r2SCAN molecular dynamics predicts that the recoil ejection of Cl from the surface of Si(110), with one H on each top Si atom, then modified (added HCl: 0.8 per nm²) (kick along the outward normal to the Cl atom, which has 1 Cl-Si bond to the surface and lies 0.85 Å below the highest atom, 1.25 nm² cell at 0 K, one trajectory after a recoil of 5.128 eV) has a kinetic energy of the Cl along the normal (at 10.04 fs) of 4.34 eV, a kinetic energy of the Cl along the normal (at 21.86 fs) of 3.13 eV, a kinetic energy of the Cl along the normal (at 35.03 fs) of 2.14 eV, a kinetic energy of the Cl along the normal (at 50.43 fs) of 1.39 eV, a kinetic energy of the Cl along the normal (at 72.43 fs) of 0.85 eV and a kinetic energy of the Cl along the normal (at 96.63 fs) of 0.62 eV.